Simulation summary

Q: What does G0W0 with spin-orbit coupling give for Bi6As10O23 (P1)?
A: The computed bandgap energy is 3.18 eV.

Task: estimate the r2SCAN result for Ra$_2$InPaO$_6$ (P$\bar{3}$m1, #164).
Answer: D$_{calc}$ 8.67 g/cm^3, energy relative to the most stable decomposition products 61 meV atom⁻¹ and cohesive energy 5.91 eV atom⁻¹

Task: estimate the r2SCAN result for a neutral Cu vacancy in Pa3HfCu2Au6 (P6/mmm) (Cu-rich).
Answer: energy of formation 1.13 eV

Q: What does r²SCAN0 give for ScNb$_3$O$_6$ (P6$_3$22, #182)?
A: The volume is 11.7 Å^3/atom.